Computed values

We ran DFT (LDA) on InSbO₃(112̄0) [R3m, No. 160] (5.9 Å thick) (remark: doubtful: it includes the strain energy of another functional's geometry) and found that its surface energy is 1.0 J/m².
When ScRuCoP₂(100) [I4̄m2, No. 119] (7.6 Å thick) is calculated with DFT-PBEsol, the surface energy is 2.1 J/m².
We ran DFT-r2SCAN on SrAg₂In₅(100) [Immm, No. 71] (11.0 Å thick) and found that its surface energy is 0.6 J/m².
We ran PET-MAD-S 1.6+D3(BJ) (machine-learned potential) on the (100) surface of Cs2CuAuCl2Br4 [I4/mmm] (11.2 Å film) and found that its surface energy is 0.3 J/m².
We ran DFT-r2SCAN on SnPtO₄(010) [Cmmm, No. 65] (6.6 Å thick) and found that its surface energy is 1.2 J/m².
When Ti₂Fe(110) [I4/mmm, No. 139] (8.3 Å thick) is calculated with MACE-MPA-0 (machine-learned potential), the surface energy is 1.9 J/m².
We ran DFT (LDA) on the (0001) surface of Sc4Pt2Ag [R-3m] (22.2 Å film) (remark: doubtful: it includes the strain energy of another functional's geometry) and found that its surface energy is 1.4 J/m².
When IrRhCoAl₃(110) [P4mm, No. 99] (6.2 Å thick) is calculated with DFT (LDA) (remark: doubtful: it includes the strain energy of another functional's geometry), the surface energy is 2.6 J/m².
When Ba₂Pt₂Al(101̄0) [R3̄m, No. 166] (6.3 Å thick) is calculated with DFT-r2SCAN (remark: doubtful: it includes the strain energy of another functional's geometry), the surface energy is 0.8 J/m².
We ran DFT-r2SCAN on PdCu₅Zn₆(010) [Cmmm, No. 65] (11.4 Å thick) and found that its surface energy is 1.5 J/m².
We ran HISS on Mg₂La₃In(110) [P4/mmm, No. 123] (11.0 Å thick) (remark: doubtful: it includes the strain energy of another functional's geometry) and found that its surface energy is 0.8 J/m².
When Zr₂ZnAl(010) [Amm2, No. 38] (8.4 Å thick) is calculated with MACE-MPA-0 (machine-learned potential), the surface energy is 1.6 J/m².
When the (010) surface of NiV2O6 [Amm2] (5.3 Å film) is calculated with DFT-r2SCAN, the surface energy is 0.5 J/m².
When the (010) surface of BaHOBr [Pnma] (6.5 Å film) is calculated with PBEsol+D3 (remark: doubtful: it includes the strain energy of another functional's geometry), the surface energy is 0.5 J/m².
When Ni₂Cu₁₃(100) [P1̄, No. 2] (8.1 Å thick) is calculated with PET-OMat-S (machine-learned potential), the surface energy is 1.8 J/m².
We ran DFT-PBEsol on FeCoAl₂(110) [Fm3̄m, No. 225] (6.0 Å thick) and found that its surface energy is 2.5 J/m².
We ran DFT-PBEsol on Hf₂RuSi₂(100) [P4/mbm, No. 127] (15.6 Å thick) and found that its surface energy is 2.5 J/m².
When MgPdGa(010) [Pnma, No. 62] (8.3 Å thick) is calculated with PET-MAD-S 1.6 (machine-learned potential), the surface energy is 1.2 J/m².
When Ba₂RuO₂Se₂(010) [C2/m, No. 12] (8.0 Å thick) is calculated with r²SCAN+D3(BJ)-ATM (remark: doubtful: it includes the strain energy of another functional's geometry), the surface energy is 0.8 J/m².
We ran HSE12 on simple cubic Po(311) (8.0 Å thick) (remark: doubtful: it includes the strain energy of another functional's geometry) and found that its surface energy is 0.2 J/m².
When HfMnO₄(010) [P2/c, No. 13] (5.1 Å thick) is calculated with DFT-HSE06 (remark: not the ground state), the surface energy is 0.9 J/m².
We ran DFT-r2SCAN on SrPt₂InSb(010) [P2₁/m, No. 11] (4.5 Å thick) and found that its surface energy is 0.7 J/m².
When Pd₃Au₃Ga₂(101̄0) [P6̄2m, No. 189] (6.1 Å thick) is calculated with PET-MAD-S 1.6 (machine-learned potential), the surface energy is 1.2 J/m².
We ran WC on MgLaYAg(110) [P4mm, No. 99] (10.6 Å thick) (remark: doubtful: it includes the strain energy of another functional's geometry) and found that its surface energy is 1.0 J/m².
We ran DFT-r2SCAN on the (10-10) surface of CoIn6Bi2 [P-62m] (20.7 Å film) (remark: doubtful: the cells may differ in a second way, such as a distortion that only some of them made, so their differences needn't come from the stated change) and found that its surface energy is 0.3 J/m².
We ran PET-OMat-S (machine-learned potential) on the (10-10) surface of RhPdO2 [R-3m] (5.2 Å film) and found that its surface energy is 1.4 J/m².
We ran PET-MAD-S 1.6 (machine-learned potential) on Ta₅Mo₃(010) [C2/m, No. 12] (6.4 Å thick) and found that its surface energy is 3.3 J/m².
When AgBi₃O₄Br₂(110) [Amm2, No. 38] (3.9 Å thick) is calculated with vdW-DF2 (remark: doubtful: it includes the strain energy of another functional's geometry), the surface energy is 0.5 J/m².
We ran r²SCAN+D3(BJ)-ATM on ordered Zr₀.₈Ti₀.₂Zn(110) [P4/mmm, No. 123] (9.2 Å thick) and found that its surface energy is 2.1 J/m².
We ran rMS-RPBEl on BaH₂TeO₂F₄(100) [Pmn2₁, No. 31] (16.4 Å thick) (remark: doubtful: it includes the strain energy of another functional's geometry) and found that its surface energy is 0.1 J/m².
When the (111) surface of Ti2Rh6B [Fm-3m] (18.0 Å film) is calculated with PET-OMat-S (machine-learned potential), the surface energy is 2.1 J/m².
When CsLuTe₂(112̄0) [P6₃/mmc, No. 194] (6.6 Å thick) is calculated with DFT-PBEsol, the surface energy is 0.5 J/m².